Formula	Symmetry	Theory	Result
TiMn2Rh3	Cmmm	DFT (r2SCAN)	magnetic moment 1.54 μB per atom
RaOsF6	R-3m	DFT (r2SCAN)	magnetisation 0.19 T